With MACE-MPA-0 (machine-learned potential), we obtain for In3Al3PAs5 (P3m1) a polycrystalline shear modulus in the Voigt-Reuss-Hill approximation of 27.85 GPa, an E$_{VRH}$ of 73.03 GPa, an elastic stiffness c11 of 104.4 GPa, an elastic stiffness c12 of 53.11 GPa, an elastic stiffness c13 of 34.56 GPa and an elastic stiffness c33 of 127.4 GPa.
Calculations on tetragonal Ag1 Hf2 W1 (#123) with PET-MAD-S 1.6 (machine-learned potential) yield a polycrystalline shear modulus in the Voigt-Reuss-Hill approximation of 54.92 GPa, an E$_{VRH}$ of 144.2 GPa, an elastic stiffness c11 of 185.7 GPa, an elastic stiffness c12 of 121.8 GPa, an elastic stiffness c13 of 94.90 GPa and an elastic stiffness c33 of 169.8 GPa.
With PET-MAD-S 1.6 (machine-learned potential), we obtain for Ba2CuPdSn6 (Amm2) a polycrystalline shear modulus in the Voigt-Reuss-Hill approximation of 23.34 GPa, an E$_{VRH}$ of 61.22 GPa, a highest phonon frequency at q = 0 for the cell used in the calculation of 171.1 cm-1, a ΔH$_{mix}$ relative to BaPdSn$_3$ (I4mm) and BaCuSn$_3$ (I4mm) of -3.250 meV/atom, a Hill-averaged Poisson ratio of 0.311 and a v$_L$ (polycrystal) of 3.464 km s⁻¹.
With DFT-PBEsol, we obtain for rhombohedral Al2 As5 B2 Ga1 (#160) a polycrystalline shear modulus in the Voigt-Reuss-Hill approximation of 52.15 GPa, an E$_{VRH}$ of 130.2 GPa, an elastic stiffness c11 of 155.3 GPa, an elastic stiffness c12 of 45.31 GPa and an elastic stiffness c13 of 43.61 GPa.
Calculations on triclinic Ba3 Ca5 Cd2 (#1) with MACE-MPA-0 (machine-learned potential) yield a polycrystalline shear modulus in the Voigt-Reuss-Hill approximation of 9.06 GPa, an E$_{VRH}$ of 22.75 GPa, a highest phonon frequency at q = 0 for the cell used in the calculation of 132.3 cm-1, a ΔH$_{mix}$ relative to Ca$_4$Cd (I4/m) and Ba$_4$Cd (I4/m) of 25.92 meV/atom, a Hill-averaged Poisson ratio of 0.256 and a v$_L$ (polycrystal) of 2.906 km s⁻¹.
With DFT (r2SCAN), we obtain for orthorhombic Ge1 O4 Sn1 (#65) a polycrystalline shear modulus in the Voigt-Reuss-Hill approximation of 118.9 GPa, an E$_{VRH}$ of 304.3 GPa, a Hill-averaged Poisson ratio of 0.280, a v$_L$ (polycrystal) of 7.679 km s⁻¹ and an aggregate shear-wave velocity V$_S$ of 4.246 km s⁻¹.
With GFN1-xTB (tight binding), we obtain for trigonal As3 In4 P1 (#156) a polycrystalline shear modulus in the Voigt-Reuss-Hill approximation of 16.33 GPa, an E$_{VRH}$ of 44.67 GPa, an elastic stiffness c11 of 78.81 GPa, an elastic stiffness c12 of 47.18 GPa, an elastic stiffness c13 of 38.81 GPa and an elastic stiffness c33 of 100.3 GPa.
Calculations on rhombohedral O6 Sc2 Zn3 (#160) with PET-OMat-S (machine-learned potential) yield a polycrystalline shear modulus in the Voigt-Reuss-Hill approximation of 52.51 GPa, an E$_{VRH}$ of 140.2 GPa, an elastic stiffness c11 of 232.1 GPa, an elastic stiffness c12 of 131.3 GPa, an elastic stiffness c13 of 82.75 GPa and an elastic stiffness c33 of 221.2 GPa.
With DFT (r2SCAN), we obtain for Ag2Al2Se3S (C2) a polycrystalline shear modulus in the Voigt-Reuss-Hill approximation of 18.12 GPa, an E$_{VRH}$ of 49.17 GPa, a highest phonon frequency at q = 0 for the cell used in the calculation of 421.7 cm-1, a ΔH$_{mix}$ relative to AgAlSe$_2$ (I-42d) and AgAlS$_2$ (I-42d) of 2.859 meV/atom, an aggregate shear-wave velocity V$_S$ of 1.956 km s⁻¹ and an elastic Debye temperature θ$_D$ of 228.4 K.
Calculations on tetragonal Cu3 Mg2 Sc2 Zn1 (#115) with PET-OMat-S (machine-learned potential) yield a polycrystalline shear modulus in the Voigt-Reuss-Hill approximation of 32.89 GPa, an E$_{VRH}$ of 85.96 GPa, an elastic stiffness c11 of 129.8 GPa, an elastic stiffness c12 of 29.81 GPa, an elastic stiffness c13 of 62.45 GPa and an elastic stiffness c33 of 97.59 GPa.
With PET-OMat-S (machine-learned potential), we obtain for monoclinic Fe2 La2 Ru1 Si6 Y1 (#12) a polycrystalline shear modulus in the Voigt-Reuss-Hill approximation of 44.77 GPa, an E$_{VRH}$ of 118.5 GPa, a highest phonon frequency at q = 0 for the cell used in the calculation of 393.4 cm-1, a ΔH$_{mix}$ relative to La$_2$YFe$_3$Si$_6$ (C2/m) and La$_2$YRu$_3$Si$_6$ (C2/m) of -1.362 meV/atom, a Hill-averaged Poisson ratio of 0.323 and a v$_L$ (polycrystal) of 5.472 km s⁻¹.
With MACE-MPA-0 (machine-learned potential), we obtain for orthorhombic Al1 As3 Ga3 Sb1 (#38) a polycrystalline shear modulus in the Voigt-Reuss-Hill approximation of 28.78 GPa, an E$_{VRH}$ of 74.17 GPa, a Hill-averaged Poisson ratio of 0.289, a hardness (Vickers, empirical estimate) of 4.346 GPa, a v$_L$ (polycrystal) of 4.473 km s⁻¹ and an aggregate shear-wave velocity V$_S$ of 2.439 km s⁻¹.
Calculations on LaY4Cd (P4/mmm) with SevenNet-0 (machine-learned potential) yield a polycrystalline shear modulus in the Voigt-Reuss-Hill approximation of 5.16 GPa, an E$_{VRH}$ of 14.83 GPa, an elastic stiffness c11 of 47.62 GPa, an elastic stiffness c12 of 39.64 GPa, an elastic stiffness c13 of 35.48 GPa and an elastic stiffness c33 of 41.88 GPa.
Calculations on Hg2Zn3S3Se2 (R3m) with PET-MAD-S 1.6 (machine-learned potential) yield a polycrystalline shear modulus in the Voigt-Reuss-Hill approximation of 21.59 GPa, an E$_{VRH}$ of 57.80 GPa, an elastic stiffness c11 of 83.38 GPa, an elastic stiffness c12 of 43.92 GPa, an elastic stiffness c13 of 43.01 GPa and an elastic stiffness c33 of 116.0 GPa.
With PET-OMAD-S (machine-learned potential), we obtain for Cu3NbSe2Te2 (Cmm2) a polycrystalline shear modulus in the Voigt-Reuss-Hill approximation of 21.94 GPa, an E$_{VRH}$ of 55.05 GPa, a Hill-averaged Poisson ratio of 0.255, a v$_L$ (polycrystal) of 3.297 km s⁻¹, an aggregate shear-wave velocity V$_S$ of 1.891 km s⁻¹ and an elastic Debye temperature θ$_D$ of 218.1 K.
Calculations on tetragonal Cu2 Fe1 S4 Si1 (#121) with SevenNet-l3i5 (machine-learned potential) (remark: not the ground state) yield a polycrystalline shear modulus in the Voigt-Reuss-Hill approximation of 27.15 GPa, an E$_{VRH}$ of 73.21 GPa, an elastic stiffness c11 of 100.7 GPa, an elastic stiffness c12 of 68.66 GPa, an elastic stiffness c13 of 69.52 GPa and an elastic stiffness c33 of 106.7 GPa.
With PET-MAD-S 1.6 (machine-learned potential), we obtain for rhombohedral In1 S1 Te1 Y1 (#160) a polycrystalline shear modulus in the Voigt-Reuss-Hill approximation of 16.61 GPa, an E$_{VRH}$ of 43.24 GPa, an elastic stiffness c11 of 68.68 GPa, an elastic stiffness c12 of 25.52 GPa, an elastic stiffness c13 of 25.63 GPa and an elastic stiffness c33 of 43.71 GPa.
Calculations on orthorhombic Hg1 Mg3 O4 (#47) with DFT (LDA) yield a polycrystalline shear modulus in the Voigt-Reuss-Hill approximation of 67.52 GPa, an E$_{VRH}$ of 177.9 GPa, a Hill-averaged Poisson ratio of 0.318, a v$_L$ (polycrystal) of 6.152 km s⁻¹, an aggregate shear-wave velocity V$_S$ of 3.181 km s⁻¹ and an elastic Debye temperature θ$_D$ of 484.2 K.
With DFT-PBEsol, we obtain for ScCu3In2O6 (P-3m1) a polycrystalline shear modulus in the Voigt-Reuss-Hill approximation of 40.25 GPa, an E$_{VRH}$ of 110.2 GPa, an elastic stiffness c11 of 190.3 GPa, an elastic stiffness c12 of 76.34 GPa and an elastic stiffness c13 of 109.6 GPa.
With PET-OMat-S+D3(BJ) (machine-learned potential), we obtain for rhombohedral Bi1 Ge1 Te3 (#148) a polycrystalline shear modulus in the Voigt-Reuss-Hill approximation of 13.27 GPa, an E$_{VRH}$ of 33.86 GPa, an elastic stiffness c11 of 53.26 GPa, an elastic stiffness c12 of 15.62 GPa, an elastic stiffness c13 of 17.16 GPa and an elastic stiffness c33 of 29.08 GPa.
With DFT (r2SCAN), we obtain for BaPb3Ga4O10 (P1) a polycrystalline shear modulus in the Voigt-Reuss-Hill approximation of 31.41 GPa, an E$_{VRH}$ of 81.39 GPa, a Hill-averaged Poisson ratio of 0.296, a v$_L$ (polycrystal) of 3.880 km s⁻¹ and an aggregate shear-wave velocity V$_S$ of 2.090 km s⁻¹.
With PET-OMat-S (machine-learned potential), we obtain for Au2PdIn (I4/mmm) a polycrystalline shear modulus in the Voigt-Reuss-Hill approximation of 21.51 GPa, an E$_{VRH}$ of 60.85 GPa, an elastic stiffness c11 of 142.1 GPa, an elastic stiffness c12 of 117.7 GPa, an elastic stiffness c13 of 107.5 GPa and an elastic stiffness c33 of 126.7 GPa.
With MACE-MPA-0 (machine-learned potential), we obtain for monoclinic Bi3 Cu1 O6 (#10) a polycrystalline shear modulus in the Voigt-Reuss-Hill approximation of 27.66 GPa, an E$_{VRH}$ of 74.59 GPa, a Hill-averaged Poisson ratio of 0.349, a v$_L$ (polycrystal) of 3.719 km s⁻¹, an aggregate shear-wave velocity V$_S$ of 1.793 km s⁻¹ and an elastic Debye temperature θ$_D$ of 242.3 K.
Calculations on Sr2Ge (Fm-3m) with DFT-PBEsol yield a polycrystalline shear modulus in the Voigt-Reuss-Hill approximation of 17.67 GPa, an E$_{VRH}$ of 44.21 GPa, an elastic stiffness c11 of 65.25 GPa, an elastic stiffness c12 of 11.77 GPa and an elastic stiffness c44 of 13.31 GPa.